According to GGA-PBEsol, Mg lattice diffusion in bcc Mo (remark: the same calculation in r2SCAN missed its lab check) has an E(substitutional Mg) − E(most stable Mg state there) of 0.00 eV and an energy of the Mg–vacancy pair on the Mo lattice sites above the Mg ground-state configuration there of 2.84 eV.